clean Ru(0001) vs. amorphous SiO2 with 4.1 OH/nm², initial uptake of (1-ethyl-1,4-cyclohexadiene)(ethylbenzene)ruthenium after the inhibitor aniline (100 Pa; a layer with a one-molecule gap in each cell wherever it stays), precursor at 10 Pa by transition-state theory on r²SCAN+rVV10 (no better than guessing on published processes) (remark: this method missed its lab check on sticking probabilities; first steps on ideal surfaces, not a film's selectivity; one patch of a glass that a learned potential made; the limits are for a further step that takes 1 s or no time; the reference surface relaxed to a lower form; the slab has a lower form; this approach missed its lab check on selectivity; uptake on Ru(0001) may be too high; uptake on SiO2 is rough) => lower limit of log10 of the uptake rate on Ru(0001) over that on SiO2 (150 °C) 0.0, lower limit of log10 of the uptake rate on Ru(0001) over that on SiO2 (250 °C) 0.2, lower limit of log10 of the uptake rate on Ru(0001) over that on SiO2 (350 °C) 0.9, upper limit of log10 of the uptake rate on Ru(0001) over that on SiO2 (150 °C) 4.4, upper limit of log10 of the uptake rate on Ru(0001) over that on SiO2 (250 °C) 7.4, upper limit of log10 of the uptake rate on Ru(0001) over that on SiO2 (350 °C) 8.5
diamond-cubic Ge (Fd-3m), Ga on Ge's site, charge -1, no free-carrier scattering, 1e20 defects/cm³ by HSE06 (partly with r²SCAN force constants) + T-matrix and Boltzmann transport (remark: the same calculation in r2SCAN missed its lab check on dopants that give free carriers) => mean phonon-defect scattering rate (0.5 THz) 0.0031 ns⁻¹, mean phonon-defect scattering rate (1 THz) 0.053 ns⁻¹, mean phonon-defect scattering rate (1.5 THz) 0.36 ns⁻¹, mean phonon-defect scattering rate (2 THz) 5.0 ns⁻¹, mean phonon-defect scattering rate (3 THz) 8.3 ns⁻¹, mean phonon-defect scattering rate (4 THz) 3.4 ns⁻¹
non-crystalline SiO2 carrying 4.1 OH per nm² of surface, Cl atom (in a molecule with no bond to the surface; bonded to Si; one of 6 alike) of intact adsorbed Si2Cl6, coverage 0.69 per nm² by HSE06 ΔSCF on r²SCAN+rVV10 geometries (remark: not checked against measurements; one small patch, and a learned potential made the glass; the surface is metastable, as it has a lower form) => core-level Cl 2p3/2 binding-energy shift (relative to Cl bonded to Si in gaseous Si2Cl6) -0.61 eV
amorphous In-Ga-Zn-O (In:Ga:Zn = 3:1:1), O atom (bonded to 2 In, 1 Ga and 1 Zn; 2.89 Å from the defect) at interstitial H (charge -1; as H on metal; nearest metals Zn at 1.7 Å, In at 1.9 Å, In at 3.0 Å, In at 3.3 Å and Ga at 3.4 Å) by HSE06 on r²SCAN geometries (remark: such values missed their lab check; a learned potential made the glass; usually not the lowest form at this charge) => quadrupole coupling C_Q of ¹⁷O 3.20 MHz
surface reaction Al(C2H5)I(a) → AlI(a) + C2H5(a) over Al-terminated TiAl(110) (γ phase) by harmonic transition-state theory on rev-vdW-DF2 (remark: this method missed its lab check on barriers) => log10 of the forward rate constant in s⁻¹ (200 °C) 8.3, log10 of the forward rate constant in s⁻¹ (300 °C) 9.0, log10 of the forward rate constant in s⁻¹ (400 °C) 9.4, log10 of the backward rate constant in s⁻¹ (300 °C, per site at unit coverages) 11.7
cubic TiN (No. 225), unsupported (100) film with a thickness of 1.06 nm, made, 5 atomic layers, 300 K, current along [001] by RPBE on rescaled r²SCAN geometries (remark: not checked against measurements) => ballistic conductance per width (Fermi level shifted by -0.2 eV) 15.0 G₀/nm, ballistic conductance per width (Fermi level shifted by -0.1 eV) 15.5 G₀/nm, ballistic conductance per width (Fermi level shifted by +0.1 eV) 16.2 G₀/nm, ballistic conductance per width (Fermi level shifted by +0.2 eV) 16.2 G₀/nm
gas-phase reaction e + ZrClBr2 → ZrClBr + Br⁺ + 2e by CCSD(T)//ωB97X-D3(BJ) (remark: not checked against measurements) => thermochemical threshold energy at 0 K 16.26 eV
monoclinic ZrHfO4 (No. 7), Al_Hf–v_O center, polar orthorhombic phase, Hf and Zr in alternate (001) planes, charge +2, spin 1/2, on the O site with 2 Hf and 2 Zr at a mean 2.19 Å, about C1 symmetry, nucleus: Zr with 6 O at 2.01 to 2.23 Å, 3.22 Å from the atom with the most spin by DD-PBE0 on HSE06 geometries => quadrupole coupling eQVzz/h of ⁹¹Zr -63.7 MHz, net spin on the atom (in its Voronoi cell) -0.005 electrons